r²SCAN run on La2TlO4F in C2/m (remark: doubtful) finished: hole mass (harmonic mean over directions) = 1.809 m_e
r²SCAN run on NaB2NbO6 in R-3 (remark: doubtful) finished: hole mass (harmonic mean over directions) = 1.941 m_e
LDA run on BaSr2Tl3S3Cl3 in Cm finished: hole mass (harmonic mean over directions) = 0.682 m_e
LDA run on half-Heusler TiNiGe in F-43m finished: hole mass (harmonic mean over directions) = 0.884 m_e, shear modulus (Hill average) = 96.20 GPa, Young's modulus (Hill average) = 243.8 GPa, elastic constant C11 = 286.7 GPa, elastic constant C12 = 118.7 GPa
GGA-PBEsol run on Rb2ZrI6 in Fm-3m (remark: doubtful) finished: hole mass (harmonic mean over directions) = 0.779 m_e
GGA-PBEsol run on Na3IF2 in P-3m1 (remark: doubtful) finished: hole mass (harmonic mean over directions) = 0.498 m_e
PBEsol+U run on MgZn4O5 in I-4m2 finished: hole mass (harmonic mean over directions) = 0.777 m_e
HSE run on Al4AsP3 in Pmm2 (remark: doubtful) finished: hole mass (harmonic mean over directions) = 0.359 m_e
HSE run on Ca2LaNbO6 in I4/m (remark: doubtful) finished: hole mass (harmonic mean over directions) = 1.541 m_e
LDA run on CuHg2AlS4 in I-42m finished: hole mass (harmonic mean over directions) = 0.175 m_e
rVV10 run on HfZrPtSe6 in Cm finished: hole mass (harmonic mean over directions) = 0.474 m_e
r2SCAN-L run on Cd2Zn2SSe3 in Amm2 finished: hole mass (harmonic mean over directions) = 0.275 m_e
r²SCAN run on Sr2ScO3Cl in P4/nmm finished: hole mass (harmonic mean over directions) = 1.706 m_e
HISS run on LiCaYF6 in P3 (remark: doubtful) finished: hole mass (harmonic mean over directions) = 1.773 m_e
HSE run on CsHF2 in R-3m (remark: doubtful) finished: hole mass (harmonic mean over directions) = 3.875 m_e
EV93 run on CsLaSSe in R3m finished: hole mass (harmonic mean over directions) = 0.942 m_e
rev-vdW-DF2 run on PN2Cl5 in P1 (remark: doubtful) finished: hole mass (harmonic mean over directions) = 4.915 m_e
r²SCAN run on MgNa2SiSe4 in I-42m finished: hole mass (harmonic mean over directions) = 1.128 m_e
r²SCAN run on HgPb2Br4 in C2/m finished: hole mass (harmonic mean over directions) = 0.475 m_e
r2SCAN+D3(BJ) run on Hf4SnS6Se4 in P3m1 finished: hole mass (harmonic mean over directions) = 0.344 m_e
HSE run on SrSF6 in C2/m (remark: doubtful) finished: hole mass (harmonic mean over directions) = 1.697 m_e
BEEF-vdW run on MgZn2Se3 in P3m1 finished: hole mass (harmonic mean over directions) = 0.302 m_e, shear modulus (Hill average) = 21.83 GPa, Young's modulus (Hill average) = 57.12 GPa, elastic constant C11 = 84.85 GPa, elastic constant C12 = 34.62 GPa
r²SCAN run on NaBeAs in P-6m2 finished: hole mass (harmonic mean over directions) = 0.538 m_e
GGA-PBEsol run on LiCrSe2 in R3m (remark: doubtful) finished: hole mass (harmonic mean over directions) = 2.873 m_e